chromium disilicide (Fddd, No. 70), (001) plane strained biaxially by +3% by rev-vdW-DF2 => frequency of the lowest Γ-point optical mode (negative values denote imaginary frequencies) 161.4 cm⁻¹
SnGeSiO₆ (P312, No. 149) by r²SCAN+D3(BJ)-ATM => frequency of the lowest Γ-point optical mode (negative values denote imaginary frequencies) 217.1 cm⁻¹, mean clamped-ion dielectric constant 3.824, static refractive index n(0) averaged over directions 1.956, linear birefringence (e-ray index minus o-ray index) -0.034
ZnSrOTe (P6₃mc, No. 186), (101̄0) plane strained biaxially by -1.5% by PBEsol => frequency of the lowest Γ-point optical mode (negative values denote imaginary frequencies) 44.14 cm⁻¹, mean clamped-ion dielectric constant 6.238, static refractive index n(0) averaged over directions 2.498
hexagonal cesium magnesium chloride by vdW-DF3-opt1 => frequency of the lowest Γ-point optical mode (negative values denote imaginary frequencies) 39.70 cm⁻¹
TiGeO₄ (Cmmm, No. 65), -1.5% uniaxial deformation along [001] by PBEsol => frequency of the lowest Γ-point optical mode (negative values denote imaginary frequencies) 127.6 cm⁻¹, average lattice thermal conductivity at room temperature 21.45 W/(m K), isotropic average of the lattice thermal conductivity tensor at room temperature in the absence of isotopic disorder 21.86 W/(m K)
ordered AlSb₀.₆As₀.₄ (Cm, No. 8), (001) in-plane biaxial strain of +2.25%, no out-of-plane cell relaxation by HSE06 => frequency of the lowest Γ-point optical mode (negative values denote imaginary frequencies) 67.41 cm⁻¹
TiO (P-62m) by GFN1-xTB (tight binding) => frequency of the lowest Γ-point optical mode (negative values denote imaginary frequencies) 173.8 cm⁻¹
B₂Al₃P₃Sb₂ (R3m, No. 160) by PET-OMAD-S (machine-learned potential) => frequency of the lowest Γ-point optical mode (negative values denote imaginary frequencies) 45.02 cm⁻¹
AlIn₂BAs₄ (Amm2, No. 38), at 3 GPa by PBEsol => frequency of the lowest Γ-point optical mode (negative values denote imaginary frequencies) 36.63 cm⁻¹
Mg3Hf2TiIr3Ga3 (Imm2), +2.4% biaxial strain in the (001) plane by r²SCAN => frequency of the lowest Γ-point optical mode (negative values denote imaginary frequencies) 55.81 cm⁻¹, mean clamped-ion dielectric constant 18.51, static refractive index n(0) averaged over directions 4.302
PtMo (P4/mmm, No. 123) by PET-OMat-S (machine-learned potential) => frequency of the lowest Γ-point optical mode (negative values denote imaginary frequencies) 125.5 cm⁻¹
Cu₂MgB₂ (I4/mmm, No. 139) by PBEsol => frequency of the lowest Γ-point optical mode (negative values denote imaginary frequencies) 148.3 cm⁻¹, ab-plane electron-phonon resistivity at room temperature 16.83 μΩ·cm, phonon contribution to the c-axis resistivity at room temperature 15.22 μΩ·cm, electron-phonon coupling parameter 0.576, electronic mean free path at room temperature 7.616 nm
SnCo₂Y (Fm3̄m, No. 225) by r²SCAN => frequency of the lowest Γ-point optical mode (negative values denote imaginary frequencies) 139.9 cm⁻¹
Ga₃RuMg₂ (R3̄m, No. 166), (0001) plane strained biaxially by -3% by PBEsol => frequency of the lowest Γ-point optical mode (negative values denote imaginary frequencies) 49.19 cm⁻¹
Al₂Ga₂As₃Sb (Amm2, No. 38) by r²SCAN => frequency of the lowest Γ-point optical mode (negative values denote imaginary frequencies) 52.48 cm⁻¹, average lattice thermal conductivity at room temperature 29.49 W/(m K), isotropic average of the lattice thermal conductivity tensor at room temperature in the absence of isotopic disorder 30.05 W/(m K)
ordered Zn₀.₅Hg₀.₅Te (Pmn2₁, No. 31), at 1 GPa by PBEsol => frequency of the lowest Γ-point optical mode (negative values denote imaginary frequencies) 18.54 cm⁻¹
silicon tetrafluoride (I4̄3m, No. 217), at 6 GPa by r²SCAN+D3(BJ) => frequency of the lowest Γ-point optical mode (negative values denote imaginary frequencies) 213.9 cm⁻¹
FeNiSi2 (P4/mmm) by MACE-MPA-0 (machine-learned potential) => frequency of the lowest Γ-point optical mode (negative values denote imaginary frequencies) 147.1 cm⁻¹
Zn3CdSSe3 (R3m) by SevenNet-l3i5 (machine-learned potential) => frequency of the lowest Γ-point optical mode (negative values denote imaginary frequencies) -46.61 cm⁻¹
ZnGe2O5 (C2/c) by HSE06 => frequency of the lowest Γ-point optical mode (negative values denote imaginary frequencies) 56.17 cm⁻¹
ZnPbSn2P3Sb (P1), +1% biaxial strain in the (100) plane by LDA => frequency of the lowest Γ-point optical mode (negative values denote imaginary frequencies) 51.80 cm⁻¹
Ca₂OTe (P4/nmm, No. 129) by MACE-MPA-0 (machine-learned potential) => frequency of the lowest Γ-point optical mode (negative values denote imaginary frequencies) 55.34 cm⁻¹
YRhC2 (Amm2) by PBEsol => frequency of the lowest Γ-point optical mode (negative values denote imaginary frequencies) 159.7 cm⁻¹, electron-phonon coupling parameter 0.278, electronic mean free path at room temperature 8.002 nm
HfBi₂SrO₆ (R3, No. 146), at 9 GPa by PBEsol => frequency of the lowest Γ-point optical mode (negative values denote imaginary frequencies) 100.4 cm⁻¹
ordered Ba₂Zn₀.₅Cd₀.₅ (Cmmm, No. 65), (001) plane strained biaxially by -4.5% by rev-vdW-DF2 => frequency of the lowest Γ-point optical mode (negative values denote imaginary frequencies) -116.9 cm⁻¹
NbBSe (R3̄m, No. 166), -0.75% uniaxial deformation along [11̄00] by rVV10 => frequency of the lowest Γ-point optical mode (negative values denote imaginary frequencies) 97.76 cm⁻¹
BaCu2O2 (I41/amd), +3% shear strain between [100] and [001] by HSE06 => frequency of the lowest Γ-point optical mode (negative values denote imaginary frequencies) 59.32 cm⁻¹
In4SeS3 (Cm) by HSE06+D3(BJ) => frequency of the lowest Γ-point optical mode (negative values denote imaginary frequencies) 46.83 cm⁻¹
strontium orthostannate (P2₁/m, No. 11), at 4 GPa by PBEsol => frequency of the lowest Γ-point optical mode (negative values denote imaginary frequencies) -118.2 cm⁻¹, mean clamped-ion dielectric constant 3.628, static refractive index n(0) averaged over directions 1.905
galena (lead sulfide) (Fm3̄m, No. 225), -0.5% uniaxial deformation along [110] by optB88-vdW => frequency of the lowest Γ-point optical mode (negative values denote imaginary frequencies) 39.20 cm⁻¹
Mg₄RbP₃ (P4/mmm, No. 123) by PET-OMat-S (machine-learned potential) => frequency of the lowest Γ-point optical mode (negative values denote imaginary frequencies) 38.05 cm⁻¹
BaBi2Al2O7 (R32), -1.5% biaxial strain in the (0001) plane by MACE-MPA-0 (machine-learned potential) => frequency of the lowest Γ-point optical mode (negative values denote imaginary frequencies) -55.35 cm⁻¹